We ran LAK on r²SCAN geometries on an O atom (bonded to 3 Ga; 1.82 Å from the defect) at interstitial H (charge -1; as a hydroxyl; nearest metals Ga at 2.2 Å, Ga at 2.3 Å, Ga at 2.6 Å, Zn at 2.7 Å and Ga at 2.8 Å) in InGaZnO4 (amorphous, quench rate = 270 K/ps) (remark: such values missed their lab check; a learned potential made the glass; metals trap two of the electrons, and in HSE06 such forms are almost never as stable as charge +1; includes a lasting rearrangement of the glass) and found that its C_Q(¹⁷O) is 4.06 MHz.

When the reaction TiBr4* + H* → TiBr3* + HBr* on Si/Ti-terminated C54-TiSi2(131) (axes a < b < c) is calculated with harmonic transition-state theory on RPBE//rev-vdW-DF2 (remark: probably too high; only an estimate, as no saddle converged), the log10 k_fwd (s⁻¹ per site, unit coverages) at 200 °C is 5.2, the log10 k_fwd (s⁻¹ per site, unit coverages) at 300 °C is 7.0, the log10 k_fwd (s⁻¹ per site, unit coverages) at 400 °C is 8.2 and the log10 of the reverse reaction rate per site in s⁻¹ at unit coverages and 300 °C is 12.5.

When the gas-phase dissociation Mo(PhEt)2 → Mo(PhEt) + PhEt (PhEt: ethylbenzene) is calculated with PBE0-D3(BJ)//ωB97X-D3(BJ) (remark: not checked against measurements), the D_0 is 3.64 eV.

When In-substituted wurtzite Al0.83Sc0.17N (8.33% cation-site substitution) (stress-free, one quasi-random Al36Sc8In4N48 cell) is calculated with r²SCAN+rVV10, the ρ is 3.761 g/cm^3, the effective polar phonon frequency perpendicular to c is 621 cm⁻¹ and the effective polar phonon frequency along the c axis is 539 cm⁻¹.

We ran PBEsol on r²SCAN+rVV10 geometries on a freestanding (-111)-oriented monoclinic HfO2 (P21/c) thin film with a thickness of 6 cation layers (bare, doped with 1 Y for Hf and 1 interstitial H per 44 Å² cell, dopants in the outermost cation layer) (remark: not checked against measurements) and found that its solution energy (taking up bixbyite Y2O3 and H2O and giving off monoclinic HfO2) is -1.605 eV per Y and its dopant-induced shift in the vacuum-level step ΔE_vac (dopant side minus far side) is -0.97 eV.

When the electron-attachment-induced fragmentation of vapor-phase CrOCl2 into CrCl2⁻ and neutral O is calculated with ωB97M-V//ωB97X-D3(BJ) (remark: not checked against measurements; unsure, as CCSD(T) disagrees), the thermodynamic threshold (T = 0 K) is 1.84 eV.

We ran r2SCAN on the O_{N}–C_{N} center in aluminium nitride (AlN) (charge 0, atom: Al with 1 C at 1.88 Å, 2 N at 1.88 Å and 1 O at 2.03 Å, 1.9 Å from the defect) and found that its net Bader charge on Al in the ground state is 2.36 e and its Δq_Bader(Al) relative to the pristine bulk is -0.04 e.

We ran B2GP-PLYP-D3(BJ)//ωB97X-D3(BJ) on the gas-phase dissociative ionization e⁻ + Mo(MeCp)(CO)2(NO) → Mo(MeCp)(CO)2⁺ + NO + 2 e⁻ (remark: not checked against measurements; a ground state's spin is unsure) and found that its thermodynamic threshold (T = 0 K) is 10.94 eV.

We ran B3LYP-D4/C-PCM with no outer waters on [Ni(C5HF6O2)(H2O)4]⁺(aq) (octahedral, triplet, ligand bound by 2 carbonyl O; ligand, in any protonation state: hexafluoroacetylacetonate) and found that its r(O–H) for the most positive H is 0.971 Å, its ZPE is 431.7 kJ mol⁻¹ and its nickel coordination number (CN) is 6.

When OH adsorbed on the Rh(111) surface precovered with 6.0 × 10^14 Cl atoms/cm² (1.01 nm² cell) is calculated with rev-vdW-DF2, the net atoms-in-molecules (AIM) charge of the adsorbate is -0.40 e, the work function change upon adsorption, ΔΦ is 0.17 eV and the maximum harmonic vibrational wavenumber of the adsorbate is 3538 cm⁻¹.

When a Cl atom (bonded to 3 Ru of the surface) of reacted TiCl4 (split into Cl3Ti (on O and Ru) and Cl (on Ru)) on Ru(0001)-p(2×2)-O (θ = 1/4, hcp sites) (coverage 0.99 per nm²) is calculated with RPBE ΔSCF on r²SCAN+rVV10 geometries (remark: not checked against measurements; other products may be lower), the Cl 2p3/2 BE shift (after adding the work function of the surface without adsorbates, reference: Cl attached to Ti in TiCl4 vapor) is -2.06 eV.

When the reaction O-AlMe(OiPr)* + O → O-Al(OiPr)(CH2)* + OH (hydrogen abstraction by a radical; following O-H* + AlMe2(OiPr) → O-AlMe(OiPr)* + CH4; the grafted Al is bonded to one O and one OH of the surface) on α-cristobalite SiO2(101) with 4.9 Q3 silanols (single Si-OH) per nm² (1.63 nm² cell) is calculated with r²SCAN+rVV10, the d(O–H) at the TS (bond formed) is 1.50 Å, the transition-state interatomic distance of the C–H bond broken in the reaction is 1.15 Å and the lower bound on ν‡ (imaginary mode, absolute value) is 27 cm⁻¹.

When the reaction CoCl* → Co* + Cl* on Si-terminated CoSi2(111) precovered with 2.7 Co per nm² (1.12 nm² cell) is calculated with RPBE//rev-vdW-DF2 (remark: this method puts whole depositions too far uphill; the program warned about an electronic state), the ΔE_r (each adsorbed species calculated separately) is 0.02 eV.

We ran RPBE//rev-vdW-DF2 on CF3C(O)CC(O)CF2O(a) → CF3C(O)CC(O)CFO(a) + F(a) on the Cu(111) facet and found that its E_a from the adsorbed reactant is 0.40 eV.

We ran ωB97M-V//ωB97X-D3(BJ) on the gas-phase reaction NH3 + cyclo[OSiH2OSiH2OSiH2OSiH2] → NH2SiH2OSiH2OSiH2OSiH2OH (second reactant: a molecular model of a siloxane ring of four Si; surface modeled: silica) (remark: not checked against measurements) and found that its ΔH_rxn at 298 K is 37.0 kJ mol⁻¹, its reaction free energy ΔG at 100 °C and 1 bar is 84.2 kJ mol⁻¹, its reaction free energy ΔG at 200 °C and 1 bar is 96.6 kJ mol⁻¹, its reaction free energy ΔG at 300 °C and 1 bar is 108.6 kJ mol⁻¹ and its reaction free energy ΔG at 400 °C and 1 bar is 120.3 kJ mol⁻¹.

We ran HSE06-D3(BJ)//r²SCAN+rVV10 on the reaction B(C2H5)3(g) → B(C2H5)2* + C2H5* (dissociative adsorption; B(C2H5)2 goes to the N atom and C2H5 to the In atom) at two bonded surface atoms (bare In and bare N) on clean (10-10) face of InN (1.61 nm² cell) (remark: r2SCAN+rVV10 missed its lab check on barriers) and found that its activation energy from the adsorbed state is 0.26 eV, its ΔE‡ measured from the infinitely separated reactants is -1.75 eV and its E_a,rev is 1.35 eV.

We ran rev-vdW-DF2 on 3L WSe2 (AbA CaC AbA) (sites lettered from the bottom, anions in capitals) (remark: not checked against measurements) and found that its E_v vs. top-surface vacuum level is -5.168 eV and its CBM energy referenced to the top-surface vacuum level is -3.992 eV.

We ran CCSD(T)//PBE0-D3(BJ) on the gas-phase reaction Ni(Me-amd)2 + H2O → Ni(OH)(Me-amd) + HMe-amd (Me-amd: N,N'-dimethylacetamidinato) (remark: not checked against measurements) and found that its enthalpy of reaction at 298 K is 100.8 kJ mol⁻¹.

We ran HSE06-D3(BJ)//r²SCAN+rVV10 on the reaction SiH2Cl* → SiHCl* + H* (decomposition of an adsorbed fragment; the group's H moves to a surface Si atom that is two bonds from its site, and its Si atom bonds to a surface Si atom that is two bonds from its site) at the two atoms of one dimer (Si-SiH2Cl and Si-Cl) on otherwise clean Si (001)-2×1 surface with −3.0% in-plane lattice strain (2.22 nm² cell) (remark: r2SCAN+rVV10 missed its lab check on barriers; a state with two lone dangling bonds may have a lower, spin-polarized form; the saddle may be that of another motion) and found that its activation energy barrier (E_a) is 1.20 eV and its E_a,rev is 1.86 eV.

We ran transition-state theory on rev-vdW-DF2//r²SCAN+rVV10 (no better than guessing on published processes) on the initial uptake of Mo(C6H6)2 after the inhibitor acetylacetone (enol) (100 Pa; a full layer wherever it stays) on bare W(110) versus amorphous Si3N4 with 4.3 NH2 and 4.3 NH per nm² (precursor at 10 Pa) (remark: this method missed its lab check on sticking probabilities; first steps on ideal surfaces, not a film's selectivity; one patch of a glass that a learned potential made; the limits are for a further step that takes 1 s or no time; the slab has a lower form; this approach missed its lab check on selectivity; uptake on Si3N4 may be too low; uptake on W(110) is rough) and found that its lower limit of log_10[R_uptake(W(110))/R_uptake(Si3N4)] at 150 °C is -5.8, its lower limit of log_10[R_uptake(W(110))/R_uptake(Si3N4)] at 250 °C is -4.8, its lower limit of log_10[R_uptake(W(110))/R_uptake(Si3N4)] at 350 °C is -4.1, its upper limit of the log10 uptake-rate ratio W(110)/Si3N4 at 150 °C is -2.2, its upper limit of the log10 uptake-rate ratio W(110)/Si3N4 at 250 °C is -2.0 and its upper limit of the log10 uptake-rate ratio W(110)/Si3N4 at 350 °C is -1.9.

When Hf(OEt)4 adsorbed on amorphous Al2O3 with 7.2 OH per nm² (coverage 0.45 per nm², intact) is calculated with r²SCAN+rVV10 (remark: one small patch, and a learned potential made the glass; the surface is metastable, as it has a lower form; a bond of the surface opens), the net QTAIM charge of the adsorbate is -0.12 e and the vacuum level shift ΔE_vac due to adsorption is 0.02 eV.

We ran RPBE on rescaled rev-vdW-DF2 geometries on the Al_Ti defect 2.2 Å below the Ti(0001) surface (remark: the same calculation in rev-vdW-DF2 missed its lab check on pure metals; magnetic, but relaxed without spin) and found that its substitution energy E_sub (Al on the Ti site, elemental solid reference states) is -0.81 eV and its solute segregation energy (zero at the corresponding site 4.5 Å deep, negative where this site is more stable) is 0.15 eV.

We ran RPBE on the v_{Ir}–Au_{Ir} center in iridium (Ir) (in the lowest form on its migration path) (remark: the same calculation in PBEsol missed its lab check) and found that its P_min, lowest principal value of the elastic dipole tensor P_ij (P > 0 for expansion) is -5.7 eV, its intermediate principal elastic dipole component (sign convention: positive = expansive) is -4.3 eV and its largest principal value of the elastic dipole tensor (positive for lattice expansion) is -3.7 eV.

We ran scalar-relativistic r²SCAN on an isolated pair of neutral Sn and Ir atoms (lowest electronic state found, the interaction energy over the bare nuclei's repulsion) (remark: not checked against measurements; lacks spin-orbit coupling, which matters here) and found that its screening function at an interatomic distance of 1.8 Å is 0.000157, its screening function at an interatomic distance of 2 Å is -5.07e-05 and its screening function at an interatomic distance of 2.2 Å is -0.000144.